rhombohedral ZrHfC2 (R-3m, #166), (0001) biaxial strain, ε = +2% by DFT (PBEsol) => average volume per atom 12.8 Å^3/atom
rhombohedral TaGaCGe (R3m, #160) by PET-OMAD-S (machine-learned potential) => arithmetic mean of the Voigt and Reuss shear moduli 20.38 GPa, Hill-averaged Young's modulus 57.87 GPa, C11 140.2 GPa, C12 84.63 GPa, C13 115.5 GPa, C33 247.5 GPa
AlN (F-43m) by DFT (LDA) => orientationally averaged electronic relative permittivity εr,∞ 4.594 [expt.: electronic permittivity = 4.2 (zinc blende)]
cubic SnPbCs2Br6 (Fm-3m, #225), uniaxial strain ε = -0.8% along [001] by DFT (LDA) => hole effective mass mh* harmonically averaged over directions 0.050 mₑ, strain energy 0.504 meV per atom, tension-positive uniaxial stress -0.544 GPa
trigonal MoTaN2 (P3m1, #156) by DFT (PBEsol) => DOS near EF (about ±0.2 eV) 0.592 states/eV per atom
trigonal AlScB2N4 (P3m1, #156) by DFT (PBEsol) => me* 1.66 mₑ
orthorhombic Al2Ru4NbTi (Pmm2, #25) by DFT (PBEsol) => computed energy gap 0.00 eV
monoclinic Ga4Te2SeS (Pm, #6) by HSE06@PBE => computed energy gap 1.03 eV